At the PBE0@PBE level, Na3BrI2 (space group P-3m1) (+2% biaxial strain in the (0001) plane) shows a theoretical lowest direct bandgap of 5.068 eV.

At the DFT-PBE level, CaHf$_{2}$O$_{6}$Sr (space group No. 25) shows a crystal density of 6.746 g/cm^3, a ⟨d$_{NN}$⟩ of 2.144 Å, a length of lattice vector a of 4.118 Å, a lattice constant b of 8.237 Å, a cell parameter along the c axis of 4.214 Å and a mean distance d$_{avg}$ of the 12 nearest atoms from the Ca site of 2.918 Å.

At the MACE-MPA-0 (machine-learned potential) level, GeO$_{8}$Ti$_{3}$ (space group No. 65) shows a formation energy from the elements of -2.8 eV per atom.

According to DFT (LDA), olivine-type Mg$_{2}$S$_{4}$Sn (under uniaxial strain of +1.2% in the [010] direction) has a directional harmonic mean hole mass ⟨1/m$_{h}$*⟩⁻¹ of 0.895 m₀.

According to DFT-PBE, PbTiO2Se (space group P4/mmm) has an elastic constant C$_{44}$ of 26.06 GPa, a Hill-averaged Poisson ratio of 0.277, an aggregate compressional wave velocity V$_{P}$ of 4.963 km s⁻¹, a transverse wave speed c$_{T}$ in a polycrystalline solid of 2.756 km s⁻¹ and a Debye temperature from elastic constants of 356.3 K.

At the PET-MAD-S 1.6 (machine-learned potential) level, GePb (space group No. 194) (remark: doubtful: it relaxed to a cell whose proportions differ from the given one's by over 8%) shows an E − E(I-4m2) of 37.76 meV per atom.

At the PBE+D3(BJ) level, As2SeTe2 (space group R3m) shows a theoretical lowest direct bandgap of 0.178 eV.

At the PBE0@PBE level, a two-dimensional crystal of Hf$_{3}$S$_{4}$Se$_{2}$ (+1% in-plane uniaxial strain perpendicular to the shortest lattice vector) shows an IP of 6.8 eV.

According to HSEsol, HfO$_{8}$Si$_{2}$Ti (space group No. 119) has a theoretical VBM–CBM gap of 4.1 eV.

According to DFT-PBEsol, monoclinic Cu2CeYSe4 (space group C2/m, No. 12) has a formation energy from the elements of -1.1 eV per atom.

At the DFT-PBEsol level, ordered Ga$_{1.5}$Al$_{0.5}$O$_{3}$ (space group No. 8) ([010] axis strained by +2%, remaining dimensions unchanged) shows an E$_{strained}$ − E$_{unstrained}$ of 4.046 meV per atom and a stress along the uniaxial loading direction (positive for tension) of 6.599 GPa.

According to DFT-PBEsol, wurtzite aluminium phosphide (space group No. 186) (P = 2 GPa) has a frequency of the lowest Γ-point optical mode (negative values denote imaginary frequencies) of 93.64 cm^-1 and an average high-frequency dielectric constant of 8.396. In the lab, AlP (F-43m) at ambient pressure shows an electronic permittivity of 7.54.

At the HSE06@PBE level, CHfO$_{6}$Si (space group No. 1) shows a theoretical VBM–CBM gap of 6.8 eV.

According to DFT-r2SCAN, pyrite-type platinum diphosphide ((001)-plane biaxial strain: +3%, cell clamped out of plane) has an electron band mass of 0.19 m₀.

According to DFT-PBEsol, tetragonal stannous oxide has a near-Fermi-level density of states (DOS, window half-width ≈ 0.2 eV) of 0.039 states/eV per atom.

At the DFT-PBEsol level, NaCl-type sodium hydride (under uniaxial strain of +2.4% in the [001] direction) shows a frequency of the lowest Γ-point optical mode (negative values denote imaginary frequencies) of 443.5 cm^-1, an average high-frequency dielectric constant of 3.242, a directionally averaged long-wavelength refractive index of 1.800 and a birefringence Δn (n$_{e}$ − n$_{o}$) of 0.017. As measured, unstrained NaH (B1, Fm-3m) has a refractive index of 1.47 (at 589 nm).